First-principles data

compound	symmetry	case	functional	remark	result
Al$_3$In$_2$As$_2$Sb$_3$	#8	-	DFT-r2SCAN	-	mean interatomic distance between indium and its 4 nearest neighbouring atoms 2.724 Å; mean interatomic distance between aluminum and its 4 nearest neighbouring atoms 2.618 Å
Zr$_4$FeGa	#124	neutral interstitial Ga, 24-atom cell, μ$_i$ = μ$_i$(pure element)	DFT-HSE06	doubtful: it includes the strain energy of another functional's geometry	ΔE$_f$ 0.05 eV
CsRbK$_2$Cl$_4$	#10	neutral Rb on the Cs site, periodic cell with 32 atoms	DFT-HSE06	-	calculated max. energy gap near E$_F$ 6.227 eV; calculated HOMO-LUMO gap 6.227 eV
L12 MnNi$_3$	#221	In replacing Mn, substituted fraction x = 1/8	PET-OMat-S (machine-learned potential)	-	substitution energy 0.48 eV
NbRh	#10	-	DFT-HSE06	-	N(E) within ~0.4 eV of E$_F$ 0.743 states/eV per atom
BaCaAsF	-	(101) film, about 8 Å thick (on the ordered crystal's own axes), with Zn for the outermost Ca	sX-LDA	-	ionization potential 4.42 eV
Ga6NP2As3	Pm	-	r2SCAN+rVV10+SOC	-	calculated HOMO-LUMO gap 0.000 eV
CoPtAl$_2$	#4	-	LDA (VWN)	doubtful: it includes the strain energy of another functional's geometry	mixing energy relative to PtAl and CoAl in the P213 structure 38.46 meV/atom